| Formula | Symmetry | Functional | Spectral extent of optical hyperbolicity [eV] | Average interband dielectric loss factor ε″ over the 800–2500 nm band |
|---|---|---|---|---|
| SrCa2MgPd | P4/mmm | r²SCAN | 0.00 | 27 |
| La2AgAu3Zn4 | P-4m2 | r²SCAN | 0.00 | 44 |
| BaAg6Al4 | P-6m2 | r²SCAN | 0.00 | 47 |
| MoRu3 | P-6m2 | r²SCAN | 0.00 | 61 |
| BaCaPdAg | R3m | r²SCAN | 0.00 | 24 |
| ThCoGa4 | Cmcm | r²SCAN | 0.00 | 43 |
| MgRh2Bi4 | R-3m | r²SCAN+rVV10 | 0.00 | 44 |
| Sc3Ir2In3 | P-62m | r²SCAN | 0.00 | 44 |
| monoclinic Ce3Al | - | r²SCAN | 0.00 | 56 |
| ordered Ba0.8Sr0.2Au | P4/mmm | r²SCAN | 0.00 | 7.0 |
| LaPdGa2 | Cmmm | r²SCAN | 0.00 | 30 |
| Sr6Au5P | Immm | r²SCAN | 0.00 | 21 |
| Zr2MoB6 | P6/mmm | r²SCAN | 0.00 | 28 |
| ScAuSb2 | Cm | r²SCAN | 0.00 | 37 |
| Sr2Ni3CuGe4 | P-4m2 | r²SCAN | 0.00 | 36 |
| NbAu | P4/mmm | r²SCAN | 0.00 | 34 |